Simulation summary

* AlCl* + H* → Al* + HCl* on the Mo(321) surface: RPBE//rev-vdW-DF2 (remark: no saddle, and the path may rise further; the top lies below the separated reactants or products) energy of the proposed path's top above the separately adsorbed reactants 2.06 eV
* reaction Ru(cymene)* + O* → Ru(cyclo[C(CH(CH3)2)CHCHC(CH2)CHCH])* + OH* on Ru(0001), cymene: p-cymene: RPBE//rev-vdW-DF2 (remark: no saddle, and the path may rise further) energy of the proposed path's top above the separately adsorbed reactants 1.48 eV